Computed values

Q: What does r2SCAN give for an O atom (bonded to 2 Ga and 1 Zn; 4.00 Å from the defect) at an O vacancy holding two H (charge +2; as one H on metal and a hydroxyl; the missing O was bonded to 2 Ga and 1 Zn; nearest metals Ga at 1.8 Å, Zn at 2.2 Å, Ga at 2.9 Å, Zn at 3.1 Å and Ga at 3.2 Å) in amorphous Ga-Zn mixed oxide with a molar Ga-to-Zn ratio of 1:1 (remark: not checked against measurements; a learned potential made the glass; without the cell's charged background, about 0.2 eV higher per unit of positive charge; with the core hole its sign may differ)?
A: The initial-state O 1s core-level binding energy shift relative to the O average in the defect-free film is 0.16 eV and the initial-state contribution to the O 1s binding energy shift, referenced to the same atom with no defect present is -0.01 eV.

Task: estimate the HSE06 ΔSCF on r2SCAN geometries result for the B_{Ga}-Sn_{Ga} associate in AsGa (charge +1, atom: B with 4 As at 2.16 to 2.17 Å, part of the defect) (remark: such values missed their lab check, which had only other elements; one k-point can split like atoms by about 0.3 eV).
Answer: B 1s core-level binding energy shift relative to substitutional B on the Ga site in charge state 0 0.26 eV

Task: estimate the transition-state theory with Eckart tunneling on ωB97M-V//ωB97X-D3(BJ) result for the gas-phase reaction between CrO2Cl2 and SiF2 yielding the insertion product CrO2(SiClF2)Cl (remark: this method missed its lab check on rates; may be far slower at low pressure).
Answer: log10 of the per-collision reaction probability at 100 °C in the high-pressure limit -7.4, log10 of the per-collision reaction probability at 200 °C in the high-pressure limit -6.8, log10 of the per-collision reaction probability at 300 °C in the high-pressure limit -6.5 and log10 of the per-collision reaction probability at 400 °C in the high-pressure limit -6.2

Task: estimate the RPBE//r2SCAN+rVV10 result for the reaction O-H* + O-GaMe2* → (O)2GaMe* + CH4 (later ligand exchange; following O-H* + GaMe3 → O-GaMe2* + CH4; the grafted Ga is bonded to one O and one OH of the surface) on hydroxylated In2O3 (bixbyite) (111), 3.4 bridging OH/nm^2 (cell cross-section 1.78 nm² parallel to the surface) (remark: not checked against measurements).
Answer: E_rxn to the isolated products, best site sampled -0.08 eV

Q: What does B2GP-PLYP-D3(BJ)//ωB97X-D3(BJ) give for gaseous TiF3(NH3) (name: amminetrifluorotitanium) (remark: not checked against measurements; this method's vertical and adiabatic electronic energies are in an impossible order, so at least one is poor)?
A: The vertical first electron affinity is 0.10 eV.

Q: What does TASK on r2SCAN geometries give for InGaZnO4 (R3m) with Ge on 4% of the Zn sites (4.9×10²⁰ cm⁻³) (crystal with Ga and Zn in separate layers, periodic array of neutral dopants, at the undoped r2SCAN lattice, no spin-orbit coupling) (remark: not checked against measurements)?
A: The Fermi energy measured from the bottom of the conduction band for rigid filling of the undoped host bands with as many electrons is 1.051 eV and the rigid-band DOS at E_F of the host at the same n-type carrier concentration is 1.7e+21 per eV per cm³.

Task: estimate the r2SCAN+rVV10 result for a supported Co2 cluster on SiO2(101) in the α-cristobalite phase, terminated with 4.9 Si-H groups/nm² (most stable configuration found, no reaction with the surface) (remark: this method missed its lab check; rests on an intact structure that is metastable against reacting with the surface; the flat form may be barely stable, or a saddle; the reference is hcp Co, though this method puts fcc lower).
Answer: E/atom above the bulk metal 3.30 eV

Task: estimate the PBEsol result for a single Ni adatom on Ir(110).
Answer: shortest distance to an Ir atom at the transition state of the lowest-barrier hop 2.34 Å, vertical distance above the clean surface's outermost atom at the saddle of the minimum-barrier hop 1.14 Å, net Bader charge at the saddle point of the lowest-energy hopping path 0.23 e and abs(μ_spin) on the adatom (Hirshfeld, easiest-hop saddle) 0.00 μ_B

Q: What does BEEF-vdW on rev-vdW-DF2 geometries give for an ordered monolayer of the thiol C12H10S (R-SH → RS* + H*, R = biphenyl-4-yl, H* on a surface anion) on pristine (110) surface of rutile SnO2 (remark: this kind of calculation missed its lab check; sensitive to the slab's thickness)?
A: The SAM packing density with the lowest energy per adsorbate (2.33 vs 3.11 vs 4.66) is 2.33 molecules/nm².

Q: What does r2SCAN give for the Mg_{B}-H_{i} associate in BN (F-43m) (charge -2, atom: N with 3 B at 1.46 to 1.52 Å and 1 Mg at 1.85 Å, 1.9 Å from the defect)?
A: The ground-state q_Bader(N) is -2.24 e and the shift in the QTAIM atomic charge of N from its value in the defect-free crystal is -0.05 e.

Task: estimate the ωB97M-V/SMD//B3LYP-D4 result for In-As bond breaking by acid hydrolysis (H3O⁺, aqueous) in the In(OH)2(H2O)-AsH2 cluster model of InAs (hydrolytic pathway, 1 M etchant, 2 added explicit waters) (remark: this method missed its lab check; includes the metal's uptake of water; the metal may hold too few waters).
Answer: free energy of the pre-reaction complex with respect to the isolated reactants at 25 °C -52.3 kJ/mol, ΔG_TS1 relative to infinitely separated reactants (transfer of 3 H), 25 °C 52.2 kJ/mol, free energy of the intermediate with respect to the isolated reactants at 25 °C (bond unbroken, no new group on the metal center except water) -3.7 kJ/mol, G_rel(TS2) at 25 °C (In–As bond rupture, isolated reactants = 0) 8.5 kJ/mol and G_rel of the product complex (25 °C, reference: infinitely separated reactants) -7.9 kJ/mol

Task: estimate the r2SCAN result for vacancy-mediated silver diffusion in Al3Ru2 (I4/mmm) (on the Ru sublattice, in a pair with one Ru vacancy).
Answer: Q_B(Ag, TS) from Bader charge analysis -1.40 e, local magnetic moment on Ag in the transition state 0 μ_B, transition-state relaxation volume 8.3 Å3, shortest Ag–Al separation in the transition-state geometry 2.60 Å and shortest Ag–Ru separation in the transition-state geometry 2.93 Å

Task: estimate the rev-vdW-DF2 result for the reaction RuCl2(CO)3* + AlCl3* → RuCl(CO)3* + AlCl4* on Al/Ru-terminated RuAl(110) (remark: this method puts whole depositions too far uphill).
Answer: ΔE_rxn (species adsorbed separately) -0.20 eV

Q: What does harmonic transition-state theory on RPBE//rev-vdW-DF2 give for the surface reaction SiBr2I2_ads → SiBrI2_ads + Br_ads on tetragonal MoSi2(110) terminated by both Mo and Si atoms (remark: the barrier may be too low, as DFT didn't follow the whole path)?
A: The log10 k_fwd (s⁻¹) at 200 °C is 10.0, the log10 k_fwd (s⁻¹) at 300 °C is 10.5, the log10 k_fwd (s⁻¹) at 400 °C is 10.8, the log10 of the site-normalized backward rate constant in s⁻¹ at unit coverages, 300 °C is 3.0 and the base-10 logarithm of the reactive sticking coefficient at 300 °C is 0.0.

Task: estimate the DD-PBE0 on HSE06 geometries result for the Si_{C}-Si_{C} associate in 4H-CSi (P6_3mc) (4H polytype, charge +1, spin 1/2, on the hexagonal site of C and the hexagonal site of C, about Cs symmetry, nucleus: Si with 4 Si at 2.17 to 2.22 Å, part of the defect and with the most spin, mean of 2 alike) (remark: the isotropic part lacks core polarization).
Answer: isotropic ²⁹Si hyperfine parameter A_iso -26.2 MHz and A_dip(²⁹Si) (A∥ = A_iso + 2A_dip) -26.8 MHz

Q: What does HSE06 give for N on O's site near the interface of amorphous SiO2 on amorphous InGaZnO4 (model 2) (3.5 Å into the amorphous InGaZnO4 from interface 2) (remark: one site in one model; includes a wider rearrangement of the stack; an unsure charge correction; its depth differs with its charge; this method missed its lab check)?
A: The (+5/+3) charge transition level above the VBM of amorphous InGaZnO4 is 1.05 eV.